First-principles data

r²SCAN, with independent particles predicts that YSc2Rh [Pnma] has an optical constant k of the film at 365 nm of 2.52 and a thin-film refractive index (n) at λ = 365 nm of 2.43. r²SCAN with the gap of HSE06, with independent particles predicts that CaTe3O8 [C2/c] has an optical constant k of the film at 365 nm of 0.00 and a thin-film refractive index (n) at λ = 365 nm of 2.33. r²SCAN, with independent particles gives Sr5Nb5O17 [Pnnm, No. 58] an optical constant k of the film at 365 nm of 0.02 and a thin-film refractive index (n) at λ = 365 nm of 2.37. r²SCAN, with independent particles predicts that Fe6CoAl [P4/mmm, No. 123] has an optical constant k of the film at 365 nm of 2.96 and a thin-film refractive index (n) at λ = 365 nm of 2.30.